Compound & System & Method & Result \\
\hline
transition state of the gas-phase silylation Hf(N(CH3)2)3Cp + Si2H6 → Hf(N(CH3)2)2(SiH3)Cp + SiH3N(CH3)2 & on the singlet potential energy surface & ωB97X-D3(BJ) & length of the developing silicon–nitrogen bond 1.85 angstrom; Mayer's bond order for the nascent silicon-nitrogen bond 0.77 \\
the second transition state in the aqueous cleavage of the Si-N bond of SiF3-N(SiH3)2 (a cluster model of silicon nitride) by acid hydrolysis with H3O⁺ & 1 further explicit water, etchant at 1 mol/L, associative path; at this point: H transfer & B3LYP-D4/C-PCM & internuclear distance of the scissile Si–N bond to the leaving group 1.766 angstrom; imaginary frequency (absolute value) 792 cm^-1 \\
the intermediate in the aqueous cleavage of the Si-N bond of SiF3-N(SiH3)2 (a cluster model of silicon nitride) by F⁻ & no further explicit waters, etchant at 1 mol/L, associative path; at this point: adduct & B3LYP-D4/C-PCM & internuclear distance of the scissile Si–N bond to the leaving group 1.740 angstrom \\
transition state of the gas-phase ligand exchange Ti(N(CH3)2)4 + SiH2I2 → Ti(N(CH3)2)3I + SiH2IN(CH3)2 & on the singlet potential energy surface & ωB97X-D3(BJ) & length of the developing silicon–nitrogen bond 1.89 angstrom; Mayer's bond order for the nascent silicon-nitrogen bond 0.75 \\
third transition state of HF attack on the silicon nitride model cluster Si(NH2)2(OH)-NHSiH3 in aqueous solution (Si–N cleavage pathway) & 6 further explicit waters, etchant at 1 mol/L, associative path; at this point: H transfer & B3LYP-D4/C-PCM & internuclear distance of the scissile Si–N bond to the leaving group 1.732 angstrom; imaginary frequency (absolute value) 516 cm^-1 \\
the reactant complex of the gas-phase protolysis SiH3N(CH3)2 + CH3C(O)OH → SiH3OC(CH3)(O) + HN(CH3)2 & singlet & ωB97X-D3(BJ) & length of the Si–N bond that is cleaved in the reaction 1.74 angstrom; Mayer bond order for the silicon–nitrogen bond that undergoes cleavage in the reaction 1.01; length of the H–O bond that is cleaved in the reaction 1.01 angstrom; Mayer bond order for the hydrogen–oxygen bond that undergoes cleavage in the reaction 0.89; r_Si–O (bond formed during the reaction) 3.66 angstrom; Mayer bond order (MBO) of the Si–O bond created during the reaction 0.00 \\
the third transition state in the aqueous cleavage of the Si-N bond of Si(OSiH3)3-NHSiH3 (a cluster model of silicon oxynitride) by water (helped by NH3) & 3 further explicit waters, etchant at 1 mol/L, associative path; at this point: H transfer & B3LYP-D4/C-PCM & internuclear distance of the scissile Si–N bond to the leaving group 1.831 angstrom; imaginary frequency (absolute value) 736 cm^-1 \\
initial intermediate of aqueous F⁻ cleavage of the Si-N bond in Si(OH)3-NHSiH3, a cluster model for silicon nitride & 4 further explicit waters, etchant at 1 mol/L, associative path; at this point: adduct & B3LYP-D4/C-PCM & internuclear distance of the scissile Si–N bond to the leaving group 1.736 angstrom; d(Si–F) of the new bond 1.757 angstrom; angle between the newly formed bond and the leaving-group bond 90 degrees \\
the first transition state in the aqueous cleavage of the Si-N bond of Si(OH)3-NHSi(OH)3 (a cluster model of silicon nitride) by two HF & 3 further explicit waters, etchant at 1 mol/L, its parts already together, associative path; at this point: Si-F forms and 2 H transfers & B3LYP-D4/C-PCM & internuclear distance of the scissile Si–N bond to the leaving group 1.873 angstrom; imaginary frequency (absolute value) 214 cm^-1; r(Si–F, forming) 2.309 angstrom; angle between the incoming and leaving groups at the reaction center 171 degrees \\
transition state 3 for aqueous-phase rupture of the Si–N bond by H2F3⁻ in a Si(NHSiH3)F2-NHSiH3 cluster representing silicon nitride & 3 further explicit waters, etchant at 1 mol/L, associative path; at this point: Si-F forms and H transfer & B3LYP-D4/C-PCM & internuclear distance of the scissile Si–N bond to the leaving group 1.731 angstrom; imaginary frequency (absolute value) 81 cm^-1; r(Si–F, forming) 2.553 angstrom; angle between the incoming and leaving groups at the reaction center 177 degrees \\
the reactant complex of the gas-phase ligand exchange Hf(N(CH3)2)3Cp + SiH2Cl2 → Hf(N(CH3)2)2CpCl + SiH2ClN(CH3)2 & singlet & ωB97X-D3(BJ) & r_Si–N (bond formed during the reaction) 1.82 angstrom; Mayer bond order (MBO) of the Si–N bond created during the reaction 0.83 \\
first transition state (TS1) for breaking the Si-N bond of the Si3N4 model cluster Si(OH)3-NHSiH3 with H3PO4 in water & 4 further explicit waters, etchant at 1 mol/L, associative path; at this point: Si-O forms & B3LYP-D4/C-PCM & internuclear distance of the scissile Si–N bond to the leaving group 1.860 angstrom; imaginary frequency (absolute value) 92 cm^-1; r(Si–O, forming) 2.441 angstrom; angle between the incoming and leaving groups at the reaction center 176 degrees \\
earliest intermediate of aqueous H3PO4/H3O⁺ cleavage of the Si-N bond of the silicon nitride cluster Si(NH2)F2-NHSiH3 & 3 further explicit waters, etchant at 1 mol/L, its parts already together, associative path; at this point: adduct & B3LYP-D4/C-PCM & internuclear distance of the scissile Si–N bond to the leaving group 1.701 angstrom; d(Si–O) of the new bond 1.753 angstrom; angle between the newly formed bond and the leaving-group bond 92 degrees \\
initial intermediate of acidic (H3O⁺) hydrolysis of the Si-N bond in the silicon nitride cluster SiF3-N(SiH3)2 in water & 6 further explicit waters, etchant at 1 mol/L, associative path; at this point: adduct & B3LYP-D4/C-PCM & internuclear distance of the scissile Si–N bond to the leaving group 1.726 angstrom; d(Si–O) of the new bond 1.724 angstrom; angle between the newly formed bond and the leaving-group bond 123 degrees \\
an intermediate of the gas-phase protolysis SiH(N(CH3)2)3 + HI → SiHI(N(CH3)2)2 + HN(CH3)2 & singlet, whose only reacting bonds are the old Si-N and the new H-N & ωB97X-D3(BJ) & length of the Si–N bond that is cleaved in the reaction 1.85 angstrom; Mayer bond order for the silicon–nitrogen bond that undergoes cleavage in the reaction 0.81; length of the H–I bond that is cleaved in the reaction 2.20 angstrom; Mayer bond order for the hydrogen–iodine bond that undergoes cleavage in the reaction 0.50; r_Si–I (bond formed during the reaction) 4.32 angstrom; Mayer bond order (MBO) of the Si–I bond created during the reaction 0.04 \\
fifth transition state in the aqueous cleavage of the Si-N bond of SiF3-NHSiH3 (a cluster model of silicon nitride) by HF2⁻ with NH4⁺ & 3 further explicit waters, etchant at 1 mol/L, its parts already together, associative path; at this point: Si-N breaks & B3LYP-D4/C-PCM & internuclear distance of the scissile Si–N bond to the leaving group 3.166 angstrom; imaginary frequency (absolute value) 63 cm^-1 \\